Calculated properties

crystal & system & theory & vertical position of Ag above the clean surface's outermost atoms [Å] & off-centre displacement of the silver atom [Å] & Ag–Si nearest-neighbour distance [Å] & net charge on silver (Bader partitioning) [e] & largest atomic displacement in the host lattice [Å] \\
\hline
substitutional Ag at the Ti site 5.1 Å below the Si/Ti-terminated TiSi(210) surface & axes b < c < a & rev-vdW-DF2 & -5.14 & 0.10 & 2.53 & -0.26 & 0.11 \\